crystal  symmetry  system  method  calculated minimum vertical band gap [eV]  observed
AlAsGaSb  P3m1, trigonal  (11-20) surface plane, d_slab = 4.2 Å  HSEsol  2.290  -
AlGaN2  P3m1, trigonal  (11-20) surface plane, d_slab = 6.3 Å  HSE06@PBE  3.551  -
indium phosphide  -  (110) surface slab, t ≈ 12 Å, outermost P atoms replaced with Sb  HSE06@PBE  1.094  -
Mg2SSe  P4/mmm  (110) surface, 13.3 Å film  HSE06@PBE  3.244  -
orthorhombic tin monoselenide  Pnma, orthorhombic  ultrathin sheet, 1-layer-thick film  LDA  0.939  bulk SnSe (orthorhombic, Pnma): smallest direct gap = 1.2 eV (300 K)
GeN4Si2  P21/m, monoclinic  (010) surface plane, d_slab = 5.9 Å  HSE06@PBE  2.958  -
hexagonal-diamond Ge  P63/mmc  (0001) surface, 13.4 Å film, hydrogen-capped  HSE  0.617  -
OSeZr  P213, cubic  (001) surface plane, d_slab = 8.7 Å  HSE03  2.421  -